DFT results

neodymium sesquiselenide (#62) by r2SCAN => formation energy from the elements -2.21 eV/atom; vs experiment: Nd2Se3 (I-43d): formation enthalpy -941.4 kJ/mol